Computed values

formula	space group	system	theory	remark	result	experiment
Pt3SSe5	-	neutral Pt-on-Se antisite (site 3 of 5) in a sheet, 27-atom cell, from the pure elements	PET-MAD-S 1.6 (machine-learned potential)	-	E$_{form}$ 2.47 eV	-
rhodium silicide (RhSi)	P2$_{1}$/c, #14	(0 1 0) slab, d$_{slab}$ = 9.2 Å	DFT (PBE)	-	density of states within about 0.4 eV of the Fermi energy 0.338 states/eV per atom	-
B1 zinc oxide(1 1 0) surface	-	d$_{slab}$ = 12.1 Å	HSE06 hybrid DFT	-	ionization potential 6.18 eV	ZnO (P63mc): ionisation energy 7.82 eV (photothreshold)
yttrium chloride (YCl$_{3}$)	C2/m, #12	two-dimensional structure, 2-layer stack	PBE+D3(BJ)	doubtful	m$_{h}$* (harmonic average over directions) 2.903 m₀	-
SnRbCsClI$_{5}$	Imm2, #44	-	AM05	-	cell volume per atom 44.8 A^3/atom	-
ordered W$_{0.5}$Mo$_{0.5}$S$_{0.5}$Te$_{1.5}$	P3m1, #156	neutral vacant S site, supercell size: 24 atoms	DFT (PBE)	-	computed highest occupied to lowest unoccupied eigenvalue gap 0.000 eV	-
indium tantalate (InTaO$_{4}$)	-	(001)-oriented slab, thickness of about 8 Å, with substitution of the outermost O by Se	revTPSS	-	electron affinity (EA) 5.46 eV	-
ordered In$_{0.5}$Ga$_{0.5}$Te	P6$_{3}$mc, #186	two-dimensional structure, 3-layer stack	r2SCAN+D3(BJ)-ATM	-	electron effective mass 0.28 m₀	-
SbSI	Pnma	Br substituting for I, 1 in 8	PET-OMat-S+D3(BJ) (machine-learned potential)	-	substitution energy -0.29 eV	-
rubidium auride (RbAu)	Pm$\bar{3}$m, #221	-	RPBE	doubtful: it includes the strain energy of another functional's geometry	enthalpy of formation -0.34 eV per atom	-
Lu2Si2O7	C2/m	(110) surface, 10.6 Å film	MACE-MPA-0 (machine-learned potential)	-	surface energy per unit area 1.04 J/m²	-
Al$_{4}$Ga$_{3}$PAs$_{6}$	Cm, #8	neutral As on the Al site (site 1 of 4), supercell size: 42 atoms	BLYP	-	computed max. energy gap near E$_{F}$ 0.370 eV; computed highest occupied to lowest unoccupied eigenvalue gap 0.000 eV	-